DFT results

ωB97M-V//ωB97X-D3(BJ) predicts that the gas-phase reaction CoF(CO)₃⁻ → Co(CO)₃⁻ + F (remark: not checked against measurements; far from the other functionals; the double hybrid and the other functionals disagree) has a dissociation energy at 0 K of 4.44 eV.
ωB97M-V//ωB97X-D3(BJ) gives the reaction SiH₃(NiPr₂)⁺(g) → SiH₂(NiPr₂)⁺(g) + H(g) (remark: not checked against measurements) a dissociation energy at 0 K of 2.04 eV.
ωB97M-V//ωB97X-D3(BJ) gives the gas-phase dissociation HfCl2(OMe)⁺ → HfCl(OMe)⁺ + Cl (remark: not checked against measurements) a dissociation energy at 0 K of 4.88 eV.
ωB97M-V//ωB97X-D3(BJ) predicts that gas-phase cleavage of CH₃CO⁺ into CO and CH₃ with charge retention on CH₃ (parent molecule: acetyl radical) (remark: not checked against measurements) has a dissociation energy at 0 K of 3.28 eV.
ωB97M-V//ωB97X-D3(BJ) gives the gas-phase reaction WH₂F₂⁻ → WHF₂⁻ + H (remark: not checked against measurements; a ground state's spin is unsure) a dissociation energy at 0 K of 2.74 eV.
ωB97M-V//ωB97X-D3(BJ) predicts that GeH₂F⁻(g) → GeH₂(g) + F⁻(g) (remark: not checked against measurements) has a dissociation energy at 0 K of 2.86 eV.
ωB97M-V//ωB97X-D3(BJ) gives the gas-phase dissociation MoO2(OMe)2⁺ → MoO(OMe)2 + O⁺ (remark: not checked against measurements; a ground state's spin is unsure) a dissociation energy at 0 K of 9.92 eV.
ωB97M-V//ωB97X-D3(BJ) predicts that the gas-phase fragmentation of precursor ion ReO(NH₂)⁺ to product ion ReO⁺ and neutral NH₂ (remark: not checked against measurements; a ground state's spin is unsure) has a dissociation energy at 0 K of 4.75 eV.
ωB97M-V//ωB97X-D3(BJ) gives the gas-phase fragmentation of precursor ion BH(PH₃)⁺ to product ion BH⁺ and neutral PH₃ (remark: not checked against measurements) a dissociation energy at 0 K of 3.47 eV.
ωB97M-V//ωB97X-D3(BJ) predicts that the gas-phase dissociation SnMe(OH)2⁺ → Sn(OH)2 + CH3⁺ (remark: not checked against measurements) has a dissociation energy at 0 K of 3.31 eV.
ωB97M-V//ωB97X-D3(BJ) predicts that the breakup of the free Mo(NH₃)⁺ cation into a neutral Mo atom and the fragment ion NH₃⁺ (remark: not checked against measurements) has a dissociation energy at 0 K of 5.06 eV.
ωB97M-V//ωB97X-D3(BJ) predicts that the gas-phase dissociation Rh(C5Me5)⁻ → Rh⁻ + C5Me5 (remark: not checked against measurements; an atom's spin-orbit lowering may be too small) has a dissociation energy at 0 K of 2.54 eV.
ωB97M-V//ωB97X-D3(BJ) gives the gas-phase dissociation Rh(acac)(cod)⁻ → Rh(cod) + acac⁻ (acac: acetylacetonato, cod: 1,5-cyclooctadiene) (remark: not checked against measurements; the ion is at best metastable) a dissociation energy at 0 K of 1.49 eV.
ωB97M-V//ωB97X-D3(BJ) predicts that the reaction GeClBr₃⁺(g) → GeClBr₂(g) + Br⁺(g) (remark: not checked against measurements) has a dissociation energy at 0 K of 4.33 eV.
ωB97M-V//ωB97X-D3(BJ) gives the gas-phase dissociation BiPh3⁺ → BiPh2 + Ph⁺ (remark: not checked against measurements) a dissociation energy at 0 K of 3.12 eV.
ωB97M-V//ωB97X-D3(BJ) predicts that the gas-phase dissociation MoCl4(NCMe)⁺ → MoCl4 + MeCN⁺ (NCMe: acetonitrile) (remark: not checked against measurements) has a dissociation energy at 0 K of 4.45 eV.